Computed values

compound	space group	theory	remark	density [g cm⁻³]
Ra2BiNbO6	R-3	DFT-r2SCAN	-	8.65
Ba2Pt3AgBi4	P-4m2	r²SCAN+rVV10	-	11.3
MgAu2F8	C2/m	r²SCAN+rVV10	-	6.42
Sr2CrF6	P42/mnm	r²SCAN+U	-	3.73
CaLaMg2Au4	P4/mmm	DFT-r2SCAN	elastically unstable	9.62
Sr8P5F	I-4	r²SCAN+rVV10	-	3.78
Ni5Pt4Cu4	I4/m	DFT-r2SCAN	-	13.6
Mn(CO3)(SO4)	P21/m	r²SCAN+U+rVV10	-	2.97